First-principles data

Within r2SCAN on HSE06 geometries, a vanadium substitutional on Si paired with a H interstitial defect in 4H-silicon carbide (4H polytype, charge +1, spin 1/2, on the quasi-cubic site of Si, about C1 symmetry, nucleus: V with 1 H at 1.85 Å, 4 C at 1.89 to 2.19 Å and 3 Si at 2.55 to 2.62 Å, part of the defect and with the most spin) (remark: not checked against measurements) is found to have a ⁵¹V quadrupolar coupling constant of -8.13 MHz.